PbCrF6 [R-3m] / PBEsol+SOC / density of states within about 0.2 eV of the Fermi level: 0.771 states/eV per atom / largest spin moment on one atom: 1.921 μB / largest orbital moment on one atom, in size: 0.111 μB